Computed values

## an extra Rh atom in amorphous SiO2 with one OH group to six Si, charge 0, mean over cells
r²SCAN results
remark: not checked against measurements; the glass is a bond-switching model; a lower path may be missing
barrier to migrate 10 Å from its lowest site: 1.62 eV

## Co interstitial in a-TiSi2O6, q = +2 e, averaged over the simulation cells
DD-PBE0 on r2SCAN geometries results
remark: not checked against measurements; a learned potential made the glass
barrier to migrate 10 Å from its lowest site: 1.63 eV